r²SCAN-D4//ωB97X-D3(BJ) run on bimolecular gas-phase exchange Rh(CH₃)F₅ + Al(CH₃)₃ → Rh(CH₃)₂F₄ + Al(CH₃)₂F (remark: not checked against measurements; a species has a lower, rearranged form; a far lower saddle may exist; a species is a high-lying quartet, not what would really form) finished: transition-state enthalpy at 298 K (relative to the separated reactants, quartet path, step 2 of 2) = -341.2 kJ/mol
PBE0-D3(BJ)//ωB97X-D3(BJ) run on gas-phase oxidative addition Ir(C2H4)Cp + CH4 → IrH(C2H4)(CH3)Cp (remark: the same calculation in ωB97M-V missed its lab check on activation energies) finished: transition-state enthalpy at 298 K (relative to the separated reactants, singlet path, step 2 of 2) = -34.1 kJ/mol
PBE0-D3(BJ)//ωB97X-D3(BJ) run on the gas-phase reaction Hf(CH3O)(MeCp)2(CH3) + HOSiH2OSiH2OH → Hf(OSiH2OSiH2OH)(CH3O)(MeCp)(CH3) + MeCpH, path: direct proton transfer from the second OH; second reactant: a molecular model of a pair of neighbouring silanols; surface modeled: silica; MeCpH: 1-methylcyclopentadiene (remark: not checked against measurements; part of the path wasn't followed, so the barrier may be higher) finished: transition-state enthalpy at 298 K (relative to the separated reactants, singlet path, step 2 of 2) = 11.5 kJ/mol
CCSD(T)//ωB97X-D3(BJ) run on vapor-phase conversion of Rh(CH₂CHCH₂)(CO) into RhH(CH₂CHCH₂)(SH)(CO) via H₂S oxidative addition (remark: the same calculation in ωB97M-V missed its lab check on activation energies; part of the path wasn't followed, so the barrier may be higher; its basis overbinds saddles with such heavy atoms, so the barrier is probably too low) finished: transition-state enthalpy at 298 K (relative to the separated reactants, singlet path) = -91.9 kJ/mol
PBE0-D3(BJ)//ωB97X-D3(BJ) (ωB97X-V for some structures) run on the gas-phase ligand exchange WCl6 + Al(N(CH3)2)3 → W(N(CH3)2)Cl5 + Al(N(CH3)2)2Cl (remark: not checked against measurements) finished: transition-state enthalpy at 298 K (relative to the separated reactants, singlet path, step 1 of 2) = -9.6 kJ/mol
CCSD(T)//ωB97X-D3(BJ) run on addition channel of the gas-phase WO₂Cl₂ + HCOOH reaction leading to WO(HCOO)(OH)Cl₂ (remark: not checked against measurements; part of the path wasn't followed, so the barrier may be higher; its basis overbinds saddles with such heavy atoms, so the barrier is probably too low) finished: transition-state enthalpy at 298 K (relative to the separated reactants, singlet path, step 2 of 2) = -23.8 kJ/mol
ωB97M-V//ωB97X-D3(BJ) run on gas-phase ligand exchange Ta((CH3)3CN)(N(CH3)2)3 + SiH2Cl2 → Ta((CH3)3CN)(N(CH3)2)2Cl + SiH2ClN(CH3)2 (remark: not checked against measurements) finished: transition-state enthalpy at 298 K (relative to the separated reactants, singlet path, step 2 of 2) = -8.5 kJ/mol
PW6B95-D3(BJ)//ωB97X-D3(BJ) run on gas-phase reaction Ru(C2H5)Cp(CO)2 + Si(NH2)(OSiH3)3 → Ru(NHSi(OSiH3)3)Cp(CO)2 + C2H6, second reactant: a molecular model of an amino group on oxide; surface modeled: silicon oxynitride (remark: not checked against measurements) finished: transition-state enthalpy at 298 K (relative to the separated reactants, singlet path, step 2 of 3) = 67.3 kJ/mol
CCSD(T)//ωB97X-D3(BJ) run on vapor-phase conversion of Rh(CH₂CHCH₂)(CO)₂ into RhH(CH₂CHCH₂)(PH₂)(CO)₂ via PH₃ oxidative addition (remark: the same calculation in ωB97M-V missed its lab check on activation energies; part of the path wasn't followed, so the barrier may be higher; its basis overbinds saddles with such heavy atoms, so the barrier is probably too low) finished: transition-state enthalpy at 298 K (relative to the separated reactants, singlet path) = 34.9 kJ/mol
ωB97M-V//ωB97X-D3(BJ) run on Mo(N(CH₃)₂)4 + AlH₃ → MoH(N(CH₃)₂)3 + AlH₂(N(CH₃)₂) (gas phase) (remark: not checked against measurements) finished: transition-state enthalpy at 298 K (relative to the separated reactants, singlet path, step 2 of 2) = -117.2 kJ/mol
PW6B95-D3(BJ)//ωB97X-D3(BJ) run on the gas-phase oxidative addition Ru(chd)(CO)2 + PH3 → RuH(PH2)(chd)(CO)2, chd: 1,3-cyclohexadiene (remark: the same calculation in ωB97M-V missed its lab check on activation energies) finished: transition-state enthalpy at 298 K (relative to the separated reactants, singlet path, step 2 of 2) = -44.8 kJ/mol
ωB97M-V//ωB97X-D3(BJ) run on gas-phase ligand exchange Ni(dmap)2 + Si2H6 → NiH(dmap) + CH3N(CH3)CH2CH(CH3)OSiH2SiH3, dmap: 1-dimethylamino-2-propoxide (remark: not checked against measurements) finished: transition-state enthalpy at 298 K (relative to the separated reactants, triplet path, step 2 of 2) = 1.8 kJ/mol
PW6B95-D3(BJ)//ωB97X-D3(BJ) run on gas-phase protolysis Ru(CH3)Cp(CO)2 + HBr → RuCpBr(CO)2 + CH4 (remark: the same calculation in ωB97M-V missed its lab check on activation energies) finished: transition-state enthalpy at 298 K (relative to the separated reactants, singlet path, step 2 of 2) = 37.8 kJ/mol
r²SCAN-D4//ωB97X-D3(BJ) run on bimolecular gas-phase exchange NbI₅ + Al(C₂H₅)₃ → Nb(C₂H₅)I₄ + Al(C₂H₅)₂I (remark: not checked against measurements; one step's saddle wasn't found in DFT) finished: transition-state enthalpy at 298 K (relative to the separated reactants, singlet path, step 1 of 2) = -16.7 kJ/mol
PBE0-D3(BJ)//ωB97X-D3(BJ) run on vapor-phase conversion of RuCl₂(CO)₂ into RuH(CH₃)Cl₂(CO)₂ via CH₄ oxidative addition (remark: the same calculation in ωB97M-V missed its lab check on activation energies; a lower saddle may exist) finished: transition-state enthalpy at 298 K (relative to the separated reactants, singlet path, step 1 of 2) = 16.8 kJ/mol
PW6B95-D3(BJ)//ωB97X-D3(BJ) run on gas-phase protolysis Ru(CH3)Cp(CO)2 + HCOOH → Ru(HCOO)Cp(CO)2 + CH4 (remark: the same calculation in ωB97M-V missed its lab check on activation energies; one step's saddle wasn't found in DFT) finished: transition-state enthalpy at 298 K (relative to the separated reactants, singlet path, step 1 of 2) = 107.5 kJ/mol
r²SCAN-D4//ωB97X-D3(BJ) run on the gas-phase ligand exchange Co(CH2CHCH2)(CO)3 + TiCl4 → CoCl(CO)3 + Ti(CH2CHCH2)Cl3 (remark: not checked against measurements) finished: transition-state enthalpy at 298 K (relative to the separated reactants, triplet path, step 1 of 2) = 138.9 kJ/mol
PW6B95-D3(BJ)//ωB97X-D3(BJ) run on homogeneous gas-phase protolytic reaction between Ta(OH)₃I₂ and H₂O producing Ta(OH)₄I and HI (remark: the same calculation in ωB97M-V missed its lab check on activation energies) finished: transition-state enthalpy at 298 K (relative to the separated reactants, singlet path, step 2 of 2) = -14.0 kJ/mol
r²SCAN-D4//ωB97X-D3(BJ) run on gas-phase addition reaction Rh[MeC(NMe)2](CO) + H₂S → RhH[MeC(NMe)2](SH)(CO), Me-amd: N,N'-dimethylacetamidinate (remark: the same calculation in ωB97M-V missed its lab check on activation energies) finished: transition-state enthalpy at 298 K (relative to the separated reactants, singlet path, step 2 of 2) = -135.4 kJ/mol
PBE0-D3(BJ)//ωB97X-D3(BJ) run on gas-phase abstraction reaction of MoO₂Cl₂ with GeH₃ to give MoO₂Cl and GeH₃Cl (remark: the same calculation in ωB97M-V missed its lab check on activation energies; the saddle lies below the separated products; part of the path wasn't followed, so the barrier may be higher) finished: transition-state enthalpy at 298 K (relative to the separated reactants, doublet path) = -18.4 kJ/mol
ωB97M-V//ωB97X-D3(BJ) run on gas-phase ligand substitution of Si(OCH₃)₄ with SiH₃N(CH₃)₂, giving Si(N(CH₃)₂)(OCH₃)₃ and releasing SiH₃OCH₃ (remark: not checked against measurements) finished: transition-state enthalpy at 298 K (relative to the separated reactants, singlet path, step 1 of 2) = 32.9 kJ/mol
PW6B95-D3(BJ)//ωB97X-D3(BJ) run on gas-phase oxygen transfer Cu(acac) + N2O → CuO(acac) + N2, acac: acetylacetonate (remark: the same calculation in ωB97M-V missed its lab check on activation energies; a far lower saddle may exist) finished: transition-state enthalpy at 298 K (relative to the separated reactants, triplet path, step 2 of 2) = 82.8 kJ/mol
r²SCAN-D4//ωB97X-D3(BJ) run on homogeneous gas-phase protolytic reaction between PtF₆ and CH₃SH producing Pt(CH₃S)F₅ and HF (remark: the same calculation in ωB97M-V missed its lab check on activation energies; one step's saddle wasn't found in DFT; strong spin-orbit coupling is left out) finished: transition-state enthalpy at 298 K (relative to the separated reactants, triplet path, step 2 of 2) = -124.4 kJ/mol
ωB97M-V//ωB97X-D3(BJ) run on O-transfer channel of the gas-phase RhH(PF₃)₃ + N₂O reaction leading to RhH(O)(PF₃)₃ + N₂ (remark: this method missed its lab check on activation energies; a far lower saddle may exist) finished: transition-state enthalpy at 298 K (relative to the separated reactants, triplet path, step 2 of 2) = 159.2 kJ/mol